First-principles data

pentatitanium trisilicide in P6₃/mcm, #193, C at a vacancy trap on the Si sublattice by r2SCAN (remark: not checked against measurements) → log₁₀ cv for 50% C trapping at 100 °C (cv in vacancies per host atom) -5.0, log₁₀ cv for 50% C trapping at 400 °C (cv in vacancies per host atom) -3.3, log₁₀ cv for 50% C trapping at 800 °C (cv in vacancies per host atom) -2.5
trimolybdenum silicide in Pm3̄n, #223, C at a vacancy trap on the Si sublattice by RPBE on rescaled r2SCAN geometries (remark: not checked against measurements) → log₁₀ cv for 50% C trapping at 100 °C (cv in vacancies per host atom) -34.6, log₁₀ cv for 50% C trapping at 400 °C (cv in vacancies per host atom) -19.8, log₁₀ cv for 50% C trapping at 800 °C (cv in vacancies per host atom) -13.0
iridium dioxide in P4₂/mnm, #136, C at a vacancy trap on the Ir sublattice by r2SCAN (remark: not checked against measurements) → log₁₀ cv for 50% C trapping at 100 °C (cv in vacancies per host atom) -72.5, log₁₀ cv for 50% C trapping at 400 °C (cv in vacancies per host atom) -40.2, log₁₀ cv for 50% C trapping at 800 °C (cv in vacancies per host atom) -25.1